MACE-MPA-0 (machine-learned potential) predicts that CaO6PbTi2 (space group Cmcm) has a lowest Γ-point phonon frequency excluding acoustic modes (imaginary reported as negative) of -169.5 cm⁻¹. DFT (PBE) predicts that Na2NbO6Ta (space group Pm) (remark: doubtful: it includes the strain energy of another functional's geometry) has an E_f of -2.56 eV atom⁻¹. AM05 gives a 2D slab of S2Se2SnV (+1.5% uniaxial strain in its plane, at right angles to a shortest lattice vector, other dimensions held) a work function Φ of 5.55 eV. DFT (PBEsol) gives Lu2MgS4 (space group I-42d) an energy relative to the I41/amd phase of 58.06 meV/atom. DFT (PBEsol) predicts that beta-Ti3Au (space group Pm-3n) (-0.8% biaxial strain in the (001) plane) has a DOS within ~0.2 eV of EF of 0.943 states/eV per atom, a total energy per atom referenced to zero strain of 2.377 meV/atom and a mean biaxial stress (tension positive) of -2.609 GPa. PET-OMAD-S (machine-learned potential) gives CuPt-ordered As2GaIn (space group R3m) a volume of 25.5 A^3/atom. DFT (PBE) gives K2BaSi4 (space group Ima2) an average electron effective mass of 0.75 mₑ. DFT (r2SCAN) gives HfSi4Ti (space group F222) (remark: doubtful: it includes the strain energy of another functional's geometry) an E_f of -0.47 eV atom⁻¹.